## AlScYMg(110) (F-43m, #216), slab thickness = 10.0 Å
r2SCAN+rVV10 results
work function: 3.97 eV

## ReRbKBr6 (F-43m, #216)
PET-OMat-S (machine-learned potential) results
remark: not the ground state
formation energy: -1.14 eV per atom

## vanadium(III) sulfide (R-3c, #167)
TM results
remark: doubtful: it includes the strain energy of another functional's geometry
formation energy: -1.00 eV per atom

## Bi2Ca2Se5 (P-3m1, #164), cadmium on the bismuth site (CdBi), substitution level 1/8
r2SCAN+D3(BJ)-ATM results
substitution energy: 0.61 eV

## VTiZrSe6 (Cm, #8)
r2SCAN+D3(BJ) results
formation energy: -1.19 eV per atom

## CdZnSe4 (P21/c, #14)
DFT (PBEsol) results
longitudinal speed of sound in a polycrystal: 3.937 km/s
transverse speed of sound in a polycrystal: 1.976 km/s
elastic Debye temperature: 235.3 K

## AgNiSc2(110) (P4/mmm, #123), slab thickness = 9.0 Å
BEEF-vdW results
density of states within about 0.2 eV of the Fermi level: 0.932 states/eV per atom

## CoNbP (Pnma, #62)
r2SCAN+rVV10 results
volume: 12.5 Å³ per atom